Calculated properties

Task: estimate the r2SCAN+U, with Eu²⁺ and U = 5 eV result for Ba2Bi2Eu2O in I4/mmm.
Answer: r2SCAN+U band gap including 4f electrons 0.29 eV

Q: What does r2SCAN+U, with Eu²⁺ and U = 5 eV give for matlockite-type BrEuF?
A: The r2SCAN+U band gap including 4f electrons is 3.45 eV.

Q: What does r2SCAN+U, with Eu³⁺ and U = 5 eV give for EuLiO2 in P2_1/c (U: 5, valence: 3)?
A: The r2SCAN+U band gap including 4f electrons is 2.21 eV.

Task: estimate the r2SCAN+U, with Eu²⁺ and U = 5 eV result for B2EuH4O2 in P1.
Answer: r2SCAN+U band gap including 4f electrons 3.70 eV

Q: What does r2SCAN+U, with Eu²⁺ and U = 5 eV give for CaEu2Te3 in P-3m1?
A: The r2SCAN+U band gap including 4f electrons is 1.14 eV.

Task: estimate the r2SCAN+U, with Eu²⁺ and U = 5 eV result for BeEuO4Si in P6_3.
Answer: r2SCAN+U band gap including 4f electrons 2.70 eV

Task: estimate the r2SCAN+U, with Eu³⁺ and U = 5 eV result for Ba2EuSbO6 in R-3 (U: 5, valence: 3).
Answer: r2SCAN+U band gap including 4f electrons 2.45 eV

Q: What does r2SCAN+U, with Gd³⁺ and U = 5 eV give for NaCl-type GdN (U: 5, valence: 3)?
A: The r2SCAN+U band gap including 4f electrons is 0.00 eV.